Calculated properties

## Ca2MgPAs in Cmc21, No. 36
DFT-PBEsol results
softest optical mode frequency at q = 0 (negative if unstable): 95.36 cm⁻¹